initially bare TiN(100), then modified (N replaced by 2 O: 1.4 per nm²), recoil ejection of O from the surface, kick along the outward normal to the O atom, which has 1 O-Ti bond to the surface and is outermost, 0.71 nm² cell at 0 K by PBEsol on r2SCAN geometries (remark: not checked against measurements) => energy required to fully detach neutral O without re-optimisation of any atomic positions 8.03 eV
AlF overlayer on Mo(110), supercell area of 1.12 nm² by rev-vdW-DF2 => Φ at 14.3 adsorbates per nm² 5.15 eV, adsorbate Bader charge, averaged over the adlayer, at 14.3 adsorbates/nm² 0.45 e
the gas-phase reaction Si(CH3)3(OCH3) + SiH(OSiH3)3 → Si(CH3)3(Si(OSiH3)3) + CH3OH, second reactant: a molecular model of a hydride; surface modeled: silica by PW6B95-D3(BJ)//ωB97X-D3(BJ) (remark: not checked against measurements) => enthalpy change of the reaction at 298 K 114.3 kJ mol⁻¹
ZnGaInO4 in P2/m, nitrogen on the oxygen site next to silicon on the gallium site, Ga and Zn ordered in rows, charge +2, C1 symmetry, local vibrational mode: the 3rd highest of 3 by HSE06 at r2SCAN's lattice (remark: its lab check passed, but had no case like this) => harm. freq. 834 cm^-1
added lanthanum atom in sp²-hybridized amorphous BN, q = +1, midgap Fermi level, mean over the most stable site in each supercell by PBEsol on r2SCAN geometries (remark: not checked against measurements; the glass is a bond-switching model; the glass settled further in some cells) => formation energy with μ_La = E(bulk La) -3.13 eV, insertion energy relative to an isolated La atom -7.87 eV
ZnO (P63mc) with H on 2.78% of the O sites (1.2×10²¹ cm⁻³), periodic array of neutral dopants, at the undoped r2SCAN lattice, site symmetry 3m, no spin-orbit coupling by TASK on r2SCAN geometries (remark: the same calculation in HSE06 missed its lab check; another form is close in energy, and other methods may prefer it) => Burstein–Moss shift of the undoped host at the same electron concentration in the rigid-band approximation 1.281 eV, rigid-band electron optical effective mass of the undoped host at equal carrier density 0.460 mₑ, unscreened plasma frequency ħω_p (rigid-band model of the undoped host, same electron density) 1.88 eV
zinc-blende AlAs in F-43m, interstitial Fe by r2SCAN with HSE06 band edges (remark: a lower state may be missing; such peaks were too low in GaN) => emission peak energy for radiative hole capture in charge state 0 1.11 eV
GaN in P63mc, slip by 1/3[-12-10] on (10-10), between atomic planes 0.92 Å apart, between its closer planes by LDA on r2SCAN geometries (remark: not checked against measurements) => unstable stacking-fault energy, relaxed only along the normal 3180 mJ/m²
NiSi in Pnma, random distribution of silicon vacancies, 24% of Si sites, equivalent to 12.0 per 100 total lattice sites by DFT-PBEsol (remark: the lattice partly rebuilt itself on relaxing; a cell changed shape, which a film might not allow) => minimum Si–Si nearest-neighbor distance 2.34 angstrom, shortest Si–Ni distance 2.15 angstrom, minimum Ni–Ni nearest-neighbor distance 2.33 angstrom
TiSi2 in Fddd, dissolved Pd, rich limits set by the pure elements or spontaneous vacancies, ignoring other compounds by DFT-r2SCAN (remark: this method missed its lab check; this route is in doubt) => equilibrium Ea for Si-vacancy-assisted diffusion from the ground-state site, Ti-rich 2.02 eV, equilibrium activation energy Q for diffusion via Si vacancies in the Si-rich limit, measured from its lowest-energy site 3.85 eV
N on O's site in amorphous In2O3 by DFT-HSE06 (remark: a learned potential made the glass; not checked against measurements, and a related check on crystals missed; a single hole may be bound too weakly) => standard deviation of the (+1/0) charge transition level over sites 0.41 eV, standard deviation of the (0/-1) charge transition level over sites 0.42 eV, σ[ε(+1/0) − EV] over sites 0.42 eV, σ[ε(0/-1) − EV] over sites 0.43 eV
unsupported 6-cation-layer (100) slab cleaved from ferroelectric o-HfO2 (Pca21), polar axis c, 1×2 cell, bare, doped with 1 Al for Hf and 1 interstitial H per 51 Å² cell, dopants in the outermost cation layer by r2SCAN+rVV10 (remark: this method missed its lab check; the doped film is only metastable; the doped film is only metastable with the dopants in the middle) => dopant site energy relative to the mid-film position (negative = more stable) -1.702 eV per Al
first intermediate in the aqueous cleavage of the Si-N bond of Si(SiH3)(NH2)2-NHSiH3 (a cluster model of silicon-rich nitride) by acid hydrolysis with H3O⁺, 3 further explicit waters, etchant at 1 mol/L, associative path; at this point: adduct by B3LYP-D4/C-PCM => Si-N bond distance (bond to the leaving group) 1.733 angstrom, length of the new Si-O bond 1.917 angstrom, angle subtended at the central atom by the added group and the leaving group 90 °
Rh in Fm-3m, unsupported (110) film with a thickness of 1.35 nm, made, 10-atomic-layer-thick film by DFT-r2SCAN (remark: magnetic here, unlike the bulk, perhaps spuriously) => relaxed d_1,2 (top layer = 1) 1.193 angstrom, relaxed d_2,3 (top layer = 1) 1.413 angstrom, relaxed d_3,4 (top layer = 1) 1.338 angstrom
MgO, chromium on the magnesium site by DFT-HSE06 (remark: less sure for a partly filled d or f shell; the host's gap may be too narrow; this method missed its lab check) => transition level ε(+/2+) measured from the VBM 0.55 eV, transition level ε(+/2+) measured down from the CBM 5.99 eV, transition level ε(0/+) measured from the VBM 4.46 eV, transition level ε(0/+) measured down from the CBM 2.08 eV
a-In-Zn-O (cation ratio In:Zn = 1:1), O atom (bonded to 4 In; 3.31 Å from the defect) at interstitial H (charge -1; as a hydroxyl; nearest metals In at 2.3 Å, In at 2.7 Å, Zn at 2.8 Å, In at 2.8 Å and Zn at 3.0 Å) by HSE06 on r2SCAN geometries (remark: such values missed their lab check; a learned potential made the glass; it may ionize in a larger cell; metals trap two of the electrons, and in HSE06 such forms are almost never as stable as charge +1; includes a lasting rearrangement of the glass) => oxygen-17 quadrupolar coupling C_Q -1.64 MHz
Pd3B in Pnma, r²SCAN geometry, c < a < b setting by r2SCAN+SOC + Boltzmann transport with a constant mean free path (remark: the same calculation in r2SCAN missed its lab check) => apparent carrier density 1/(e·abs(⟨RH⟩)) at 295 K 4.79 ×10²² cm⁻³, ratio of Hall mobility to mean free path (in nm) at 295 K 0.966 cm²/Vs
gaseous Al(OSi(OSiH3)3)(CH3)2 by ωB97X-D3(BJ) => μ 1.75 D
N occupying the oxygen site in amorphous 10:1:1 In-Ga-Zn oxide, O site originally coordinated by Ga (1.86 Å) and three In (2.18, 2.24 and 2.28 Å) by DD-PBE0 (remark: a learned potential made the glass; not checked against measurements, and a related check on crystals missed; one site in one model) => transition level ε(-/+) measured down from the CBM 1.18 eV, transition level ε(-/+) measured from the VBM 1.63 eV
Au in Fm-3m, V solute atom at an Au lattice site, coherent TB on (111), by DFT-r2SCAN (remark: an electronic state is unsure) => net atomic charge of V from Bader analysis, site nearest the fault plane 1.26 e, dNN(V), site closest to fault plane 2.876 angstrom, net atomic charge of V from Bader analysis, far from the fault 1.26 e, shortest bond length of V in the bulk-like region away from the fault 2.876 angstrom, ΔV_rel at a site remote from the fault plane -1.8 Å3
gas-phase dissociative electron attachment e⁻ + ZnMe(O2CH) → ZnMe + O2CH⁻ by B2GP-PLYP-D3(BJ)//ωB97X-D3(BJ) (remark: not checked against measurements) => 0 K thermochemical threshold energy 1.14 eV
a-In-Ga-Zn-O (In:Ga:Zn = 1:4:1) containing an O_i defect, charge -1, with O bonded to Ga at 1.89 Å, Zn at 2.00 Å, In at 2.33 Å by DFT-r2SCAN (remark: a learned potential made the glass) => net charge on that O (Bader partitioning) -0.87 e
low-k organosilicate glass (SiCOH) with a 1:1 CH3:Si ratio (Si22C22O33H66 supercell), reaction Si-O + HBr → Si-Br + H-O of one molecule with one Si-O bond, at one 1.64 Å bond picked for a low transition state, with the attacked Si bonded to O at 1.62, O at 1.64, O at 1.65 and C at 1.84 Å, and the leaving O to 2 Si at an angle of 127° to the bond by r2SCAN+rVV10 (remark: the glass is a bond-switching model; rough, as the saddle's unstable mode wasn't resolved) => zero-point vibrational energy (ZPVE) correction to the saddle-point energy relative to the free molecule and the gas-free glass 0.12 eV
gas-phase reaction SiH3(NMe2) → SiH4 + MeN=CH2 by ωB97M-V//PBE0-D3(BJ) (remark: not checked against measurements) => reaction enthalpy ΔHr at T = 298 K 136.7 kJ mol⁻¹, reaction Gibbs free energy at 298 K and 1 bar 96 kJ mol⁻¹, reaction Gibbs free energy at 500 K and 1 bar 67 kJ mol⁻¹, reaction Gibbs free energy at 700 K and 1 bar 40 kJ mol⁻¹
amorphous In-Ga-Zn-O (In:Ga:Zn = 3:2:1), In atom (neighbours O at 2.03, 2.11, 2.21 and 2.62 Å; nearest metal Ga at 3.37 Å; 1.85 Å from the defect) with the most spin in its sphere at an O vacancy (charge +1; the missing O was bonded to 2 In and 1 Ga; nearest metals In at 1.8 Å, In at 2.1 Å, Ga at 2.3 Å, In at 3.0 Å and Ga at 3.4 Å) by LAK on r2SCAN geometries (remark: not checked against measurements; a learned potential made the glass; it may ionize in a larger cell; the isotropic part lacks core polarization; this form is never the stable one in HSE06) => ¹¹⁵In isotropic hyperfine coupling constant 4605 MHz, ¹¹⁵In hyperfine interaction along the principal axis of weakest coupling 4509 MHz, principal ¹¹⁵In hyperfine coupling constant of intermediate magnitude 4514 MHz, ¹¹⁵In hyperfine interaction along the principal axis of strongest coupling 4791 MHz
amorphous SiO2 surface with an OH density of 4.1 nm⁻², etch step (*O)SiF3 + HF(g) → *OH + SiF4(g) (HF breaking the last Si-O back bond; once the site has reacted with 2 HF), initial bond lengths at one Si site: Si–F 1.57, 1.57, 1.57 Å, Si–O 1.59 Å, cell area 1.45 nm² by rev-vdW-DF2//r2SCAN+rVV10 (remark: r2SCAN+rVV10 missed its lab check on barriers; one patch of a glass that a learned potential made; one site of one small amorphous model; the surface is metastable, as it has a lower form) => barrier height measured from the adsorbed state 1.41 eV, energy of the TS referenced to the separated reactants 0.68 eV, reverse activation barrier relative to the adsorbed products 0.91 eV
N vacancy near the interface of a SiO2 layer on top of Si3N4, 3.1 Å from interface 1 in a-Si3N4, coordinated by 3 Si by DFT-HSE06 (remark: one site in one model; a metastable level; the glass itself may hold the carrier; a nearby site is lower; a lower state of another sort isn't counted; this method missed its lab check; includes rebonding) => ε_vert(-1→-2) − E_VBM(a-Si3N4) 4.71 eV, reorganisation energy released in charge state -2 after vertical charge transition from -1 0.69 eV, ε_vert(-2→-1) − E_VBM(a-Si3N4) 2.38 eV, reorganisation energy released in charge state -1 after vertical charge transition from -2 1.65 eV, configuration-coordinate difference ΔQ between the -1 and -2 charge states 8.3 amu^½ Å
transition state of the gas-phase abstraction Cu(iPr-amd) + H → Cu(CH3CH(CH3)NC(CH3)NC(CH3)CH3) + H2, doublet path; iPr-amd: N,N'-diisopropylacetamidinate by ωB97X-D3(BJ) => distance between the C and H atoms of the bond being broken 1.57 angstrom, bond order (Mayer) of the C–H bond undergoing cleavage 0.30, H···H distance (forming bond) 1.09 angstrom, H-H Mayer bond order (forming bond) 0.30
F-for-O substitution in amorphous In-Zn oxide with 5 In to every 1 Zn, O site, pre-defect bonds to In of 2.09/2.10/2.16 Å, EF = EC, vs. ½F2 and ½O2 by HSE06 (relaxed in HSE06) (remark: a learned potential made the glass; not checked against measurements; one site in one model; may include the glass's own relaxation; the ion has left its site, so it's more like an interstitial near a neutral vacancy) => defect formation energy, q = -1 0.85 eV
Cl⁻ formation from gas-phase TaCl4(OH)⁻ by neutral loss of TaCl3(OH) by ωB97M-V//ωB97X-D3(BJ) (remark: not checked against measurements) => dissociation energy D_0 2.61 eV
gas-phase dissociative ionization e⁻ + Ir(hfac) → Ir⁺ + hfac + 2 e⁻, hfac: hexafluoroacetylacetonato by ωB97M-V//ωB97X-D3(BJ) (remark: not checked against measurements; includes a large, rough spin-orbit shift; a ground state's spin is unsure) => 0 K thermochemical threshold energy 12.21 eV
BN in F-43m, coherent (111) twin boundary, rotational twin by PBEsol on r2SCAN geometries => potential energy offset for electrons across the fault, cation-face side minus anion-face side 0.039 eV